DFT results

| formula | symmetry | case | functional | remark | result |
|---|---|---|---|---|---|
| Hf2ZrNi | P4/mmm | Co substituting for Ni, 1 in 8 | HSEsol | - | density of states within about 0.4 eV of the Fermi level 0.714 states/eV per atom |
| Cu₂O₄Zn | R3m | neutral V_O (site 1 of 4), pure-element reservoirs, 28-atom supercell | HSE06 | doubtful: it includes the strain energy of another functional's geometry | defect formation energy -1.89 eV |
| Au₃Pt | R-3m | - | r2SCAN | - | volume 16.9 Å³/atom |
| Au₆NiPd | I4/mmm | (100) surface, 4.0 Å thick film | HISS | - | density of states within about 0.2 eV of the Fermi level 0.251 states/eV per atom; largest spin moment on one atom 1.001 μB |